DFT results

Within PBE, ScAlCl$_6$ (space group R-3) is found to have an orientationally averaged effective hole mass (harmonic average) of 0.876 m_e. fcc La (space group Fm-3m) was studied in LDA, where its density of states N(E) averaged over approximately E$_F$ ± 0.2 eV equals 1.718 states/eV per atom and its Fermi velocity averaged over the Fermi surface equals 4.252 10⁵ m/s. Within PBEsol, the rock-salt RbF (0 0 1) surface (14.0 Å slab) is found to have an E$_{surf}$ of 0.2 J/m2. A (001) surface slab of PbSe (thickness ~9 Å, Ge replacing the outermost Pb atoms) was studied in HSE06@PBE, where its calculated E$_g$ equals 1.1 eV. In experiments on EuTe (Fm-3m), the ordered moment is 6.94 μB (NaCl type, for Eu, extrapolated to 0 K). EuTe (space group Fm-3m) was studied in PBEsol, where its Fermi velocity averaged over the Fermi surface equals 1.567 10⁵ m/s and its largest local spin magnetic moment μ$_{spin}$ equals 6.598 μ_B. Within PBE, the (100) surface of FeB-type TiSi (space group Pnma) (6.5 Å film) is found to have a work function φ of 3.0 eV. A (100) film of Pt2GeSi (about 7 Å thick (on the ordered crystal's own axes)) was studied in PBE, where its density of states N(E) averaged over approximately E$_F$ ± 0.2 eV equals 0.389 states/eV per atom. Within r2SCAN+rVV10, the V$_2$Cl (0 0 1) surface (space group C222) (17.2 Å slab) is found to have a work function φ of 4.6 eV.